Relaxed structures from a DFT study of the aqueous equilibrium [Zr(H3SiO4)(OH)(H2O)6]²⁺ ⇌ [Zr(H3SiO4)(OH)2(H2O)3]⁺ + 2 H2O + H⁺; ligand, in any protonation state: silicate

They can include metastable forms and fragments. Learned potentials proposed many of the starting structures.

A dissolved species (11 H, 9 O, 1 Si and 1 Zr atoms, charge +1, singlet), relaxed in B3LYP-D4 in a continuum of water:
22
pbc="F F F"
Zr 0.338 -0.858 0.803
O -3.62 0.386 -1.21
Si -2.006 0.403 -1.48
O -1.165 -0.549 -0.497
O -1.934 -0.022 -3.059
O -1.355 1.904 -1.218
O 1.962 -0.383 -0.761
O -0.656 -1.095 2.481
O 2.144 -0.465 2.159
O 0.832 -2.732 0.389
O 0.374 1.432 0.787
H 2.337 0.51 -0.832
H -1.065 -0.097 -3.479
H 2.959 -0.091 1.783
H 1.202 1.931 0.862
H -1.725 2.688 -1.651
H 1.315 -3.113 -0.357
H -0.527 -1.234 3.428
H 2.69 -1.005 -0.921
H -0.168 1.849 0.072
H 2.007 -0.029 3.016
H -3.939 0.569 -0.314

A dissolved species (13 H, 10 O, 1 Si and 1 Zr atoms, charge +1, singlet), relaxed in B3LYP-D4 in a continuum of water:
25
pbc="F F F"
Zr -0.36 0.055 -1.122
O 1.385 -0.533 -0.284
Si 2.237 -0.526 1.081
O 1.24 -1.259 2.19
O 2.62 0.984 1.596
O 3.627 -1.358 0.862
O -1.139 -0.77 0.959
O 0.023 1.907 -1.794
O 0.013 1.863 0.896
O -2.504 0.876 -1.028
O 0.066 -0.586 -2.968
O -1.676 -1.844 -1.379
H 1.425 -1.171 3.137
H 1.845 1.583 1.551
H 4.283 -1.388 1.574
H -1.762 -0.206 1.443
H -0.407 -0.987 1.586
H 0.034 2.116 -2.74
H -0.671 1.914 1.583
H -0.057 2.693 0.398
H -2.628 1.825 -0.863
H -3.201 0.411 -0.536
H 0.033 -1.512 -3.25
H -2.121 -2.027 -2.222
H -2.304 -2.058 -0.669

A dissolved species (15 H, 11 O, 1 Si and 1 Zr atoms, charge +1, singlet), relaxed in B3LYP-D4 in a continuum of water:
28
pbc="F F F"
Zr 0.227 -0.524 0.499
O 0.374 0.09 -1.442
Si -0.001 1.281 -2.444
O -1.66 1.349 -2.402
O 0.657 2.727 -2.031
O 0.54 1.082 -3.978
O -0.712 -2.335 0.267
O -0.109 1.857 0.743
O 1.983 -1.81 -0.452
O 1.884 0.342 1.332
O 1.121 -2.141 2.103
O -0.984 -0.219 2.462
O -2.027 0.039 -0.054
H -2.124 2.076 -2.843
H 0.571 2.926 -1.082
H 0.236 0.311 -4.479
H -1.587 -2.239 -0.137
H 0.559 2.181 1.369
H -0.964 2.202 1.048
H 1.735 -2.219 -1.296
H 2.233 -2.545 0.134
H 2.646 -0.19 1.601
H 0.466 -2.836 2.277
H 1.378 -1.788 2.969
H -0.568 0.368 3.115
H -1.199 -1.037 2.94
H -2.127 0.592 -0.865
H -2.549 0.463 0.645

A dissolved species (11 H, 9 O, 1 Si and 1 Zr atoms, charge +1, singlet), relaxed in B3LYP-D4 in a continuum of water:
22
pbc="F F F"
Zr 0.077 -0.599 1.139
O -0.757 0.634 -2.375
Si -1.74 1.269 -1.201
O -1.276 0.507 0.134
O -3.322 1.084 -1.579
O -1.614 2.899 -1.117
O 1.959 -1.836 1.523
O 1.724 0.942 0.641
O 0.049 0.279 2.904
O -0.934 -2.244 1.533
O 0.662 -1.173 -0.996
H 1.581 -1.378 -1.23
H 2.823 -1.538 1.194
H -0.766 3.28 -0.847
H -1.094 -3.093 1.099
H 0.351 1.122 3.267
H 2.309 0.829 -0.126
H -3.665 0.188 -1.715
H 2.265 1.323 1.352
H -0.855 0.896 -3.303
H 0.289 -0.591 -1.705
H 1.932 -2.8 1.407

A dissolved species with 12 outer waters (35 H, 21 O, 1 Si and 1 Zr atoms, charge +1, singlet), relaxed in B3LYP-D4 in a continuum of water:
58
pbc="F F F"
Zr -0.948 -0.44 0.72
O -1.812 1.643 -2.337
Si -2.855 1.867 -1.061
O -2.202 1 0.136
O -4.353 1.35 -1.455
O -2.989 3.447 -0.677
O 0.621 -2.057 0.646
O 0.737 1.026 0.512
O -0.731 -0.145 2.679
O -2.343 -1.899 0.624
O -0.541 -0.655 -1.555
H 0.409 -0.599 -1.836
H 1.557 -1.753 0.438
H -2.22 3.789 -0.146
H -2.284 -2.821 0.908
H 0.074 -0.323 3.216
H 0.889 1.537 -0.322
H -4.442 0.361 -1.415
H 1.568 1.008 1.053
H -2.128 1.851 -3.259
H -0.998 0.07 -2.045
H 0.396 -2.734 -0.051
O 1.797 -3.22 2.969
H 1.214 -2.96 2.227
H 2.669 -3.352 2.529
O 1.675 -0.711 3.961
H 1.831 -0.652 4.915
H 1.788 -1.669 3.713
O -1.208 2.57 3.067
H -1.025 1.603 2.959
H -0.666 2.846 3.821
O -0.239 -3.549 -1.408
H -0.526 -2.716 -1.828
H 0.428 -3.917 -2.008
O -0.811 4.077 0.804
H -0.909 3.521 1.619
H -0.077 3.67 0.318
O 0.865 2.279 -1.875
H 1.089 3.216 -1.98
H -0.081 2.185 -2.133
O 2.038 -0.181 -2.276
H 1.832 0.782 -2.288
H 2.346 -0.402 -3.168
O -2.72 2.222 -4.784
H -2.054 2.633 -5.359
H -3.012 1.435 -5.271
O -4.34 -1.356 -1.176
H -4.105 -1.813 -1.997
H -3.617 -1.586 -0.537
O 3.075 -1.244 0.062
H 2.873 -0.83 -0.808
H 3.188 -0.502 0.7
O 2.921 0.695 2.016
H 3.505 1.407 2.317
H 2.567 0.246 2.827
O 4.16 -3.369 1.487
H 4.251 -4.188 0.977
H 3.872 -2.691 0.836

A dissolved species with 12 outer waters (35 H, 21 O, 1 Si and 1 Zr atoms, charge +1, singlet), relaxed in B3LYP-D4 in a continuum of water:
58
pbc="F F F"
Zr -1.526 -0.149 0.17
O -2.019 1.116 -3.439
Si -2.475 2.087 -2.193
O -2.678 1.107 -0.93
O -3.778 3.001 -2.576
O -1.317 3.219 -1.865
O 0.258 -1.322 0.668
O 0.178 1.351 -0.312
O -1.635 0.752 1.95
O -2.695 -1.721 0.579
O -0.999 -0.887 -1.896
H -0.156 -1.376 -2.104
H 1.125 -0.899 0.913
H -0.595 2.84 -1.32
H -2.989 -2.428 -0.012
H -1.504 1.674 2.213
H 0.949 0.972 -0.814
H -4.537 2.573 -2.999
H 0.569 1.742 0.513
H -1.633 1.526 -4.264
H -1.242 -0.306 -2.655
H 0.24 -2.225 1.087
O 0.496 1.919 4.466
H 1.205 1.944 5.127
H 0.171 0.987 4.467
O -0.495 -0.65 4.023
H 0.353 -1.065 3.753
H -0.858 -0.209 3.216
O -0.296 4.539 -4.097
H 0.652 4.706 -3.986
H -0.589 4.144 -3.243
O -2.028 -2.907 3.021
H -1.604 -2.173 3.513
H -2.334 -2.484 2.184
O 1.423 2.231 1.931
H 1.084 2.164 2.863
H 1.936 3.052 1.888
O 1.293 -2.201 -2.28
H 1.309 -2.986 -1.668
H 1.476 -2.546 -3.166
O 2.618 -0.172 1.289
H 2.807 -0.062 0.332
H 2.302 0.717 1.579
O 0.378 -3.671 1.945
H 1.015 -3.247 2.563
H -0.508 -3.563 2.373
O 1.227 -4.35 -0.63
H 0.934 -4.161 0.289
H 2.071 -4.817 -0.536
O 2.341 0.188 -1.452
H 2.873 0.616 -2.139
H 2.063 -0.687 -1.818
O -0.985 2.341 -5.582
H -0.644 3.162 -5.146
H -0.201 1.894 -5.936
O 1.964 -1.915 3.38
H 2.384 -1.364 2.685
H 2.628 -2.021 4.077

A dissolved species with 12 outer waters (39 H, 23 O, 1 Si and 1 Zr atoms, charge +1, singlet), relaxed in B3LYP-D4 in a continuum of water:
64
pbc="F F F"
Zr -0.338 0.063 -0.241
O -0.133 0.618 -2.178
Si 0.384 1.639 -3.304
O -0.903 2.282 -4.081
O 1.294 2.822 -2.57
O 1.345 0.924 -4.427
O -1.908 -1.319 -0.544
O 0.075 2.469 -0.071
O 0.837 -1.663 -1.276
O 1.562 0.376 0.561
O -0.071 -1.68 1.292
O -1.334 0.771 1.7
O -2.256 1.452 -0.751
H -0.736 2.915 -4.822
H 0.963 3 -1.664
H 1.996 0.287 -4.048
H -2.49 -1.092 -1.284
H 0.591 2.753 0.718
H -0.795 2.898 -0.026
H 1.53 -1.348 -1.903
H 1.293 -2.337 -0.711
H 2.07 -0.367 0.94
H -0.532 -2.537 1.19
H 0.284 -1.608 2.208
H -0.777 0.912 2.507
H -2.067 0.157 1.952
H -2.448 1.416 -1.701
H -3.127 1.338 -0.284
O -3.406 -0.987 1.696
H -3.502 -1.849 2.16
H -2.933 -1.206 0.85
O 3.105 -1.613 1.938
H 4.008 -1.459 2.254
H 2.519 -1.554 2.728
O -1.706 -3.748 0.466
H -1.406 -4.448 -0.132
H -1.867 -2.936 -0.095
O -3.444 -3.621 2.598
H -2.944 -3.804 3.408
H -2.816 -3.813 1.862
O 1.075 -1.342 3.74
H 0.85 -1.876 4.516
H 0.804 -0.412 3.944
O -4.629 1.129 0.517
H -4.376 0.357 1.076
H -4.802 1.851 1.141
O 2.321 -3.487 0.109
H 2.658 -2.901 0.829
H 1.792 -4.161 0.56
O 1.806 2.501 2.057
H 1.874 1.65 1.524
H 2.689 2.897 2.075
O 0.269 1.24 3.847
H 0.914 1.826 3.375
H -0.078 1.749 4.596
O 2.889 -0.739 -2.896
H 3.257 -0.044 -2.286
H 3.628 -1.316 -3.14
O 3.394 1.315 -1.223
H 2.735 1.002 -0.548
H 2.89 1.973 -1.74
O -0.376 4.014 -6.108
H -0.791 3.76 -6.948
H -0.706 4.91 -5.934

A dissolved species with 12 outer waters (39 H, 23 O, 1 Si and 1 Zr atoms, charge +1, singlet), relaxed in B3LYP-D4 in a continuum of water:
64
pbc="F F F"
Zr -0.488 -0.509 -0.326
O -0.427 -0.026 -2.291
Si -0.077 0.901 -3.555
O -1.376 1.332 -4.452
O 0.647 2.284 -2.973
O 0.904 0.142 -4.624
O -2.091 -1.837 -0.425
O 0.083 1.863 -0.258
O 0.493 -2.371 -1.403
O 1.524 -0.292 0.178
O -0.017 -2.268 1.243
O -1.175 0.296 1.667
O -2.38 0.929 -0.671
H -2.001 1.984 -4.043
H 0.664 2.295 -1.992
H 1.517 -0.519 -4.222
H -2.879 -1.485 -0.862
H 0.666 2.129 0.471
H -0.744 2.36 -0.143
H 1.223 -2.128 -2.03
H 0.889 -2.955 -0.737
H 2.039 -1.112 0.335
H -0.795 -2.808 1.493
H 0.393 -1.986 2.098
H -0.521 0.647 2.326
H -1.859 -0.215 2.172
H -2.718 0.825 -1.573
H -3.161 0.787 -0.066
O 3.324 -2.42 0.635
H 3.569 -2.034 1.512
H 2.897 -3.263 0.847
O -3.187 -1.053 2.857
H -3.325 -1.066 3.816
H -3.074 -1.993 2.569
O -2.559 -3.356 1.62
H -2.521 -2.869 0.738
H -2.976 -4.215 1.459
O 3.776 -1.11 3.028
H 3.631 -0.206 2.676
H 2.893 -1.347 3.387
O 2.777 1.275 1.892
H 2.313 0.734 1.184
H 3.182 2.03 1.44
O 2.438 -1.566 -3.138
H 2.927 -0.863 -2.631
H 3.106 -2.187 -3.467
O -4.479 0.464 0.938
H -4.867 1.26 1.331
H -4.123 -0.055 1.696
O 3.315 0.507 -1.673
H 2.631 0.301 -0.978
H 4.166 0.417 -1.22
O 1.08 -1.533 3.65
H 0.727 -2 4.422
H 0.843 -0.584 3.774
O 0.618 1.156 3.465
H 0.435 1.869 4.095
H 1.447 1.398 2.975
O -2.935 3.249 -3.284
H -2.184 3.891 -3.241
H -3.113 3.009 -2.361
O -0.619 4.709 -3.408
H -0.383 5.298 -2.676
H -0.081 3.894 -3.268
